Calculated properties

a-InGaZnO₄ at a low density of 5.53 g/cm³, In atom (bonded to 4 O; 3.69 Å from the defect) at an O vacancy holding one H (charge +1; as H on metal; the missing O was bonded to 1 In and 2 Zn; nearest metals Zn at 1.5 Å, Zn at 1.6 Å, In at 2.5 Å, Ga at 2.9 Å and Zn at 3.4 Å) by HSE06 on r2SCAN geometries (remark: such values missed their lab check, which had only other elements; a learned potential made the glass) → C_Q(¹¹⁵In) -221 MHz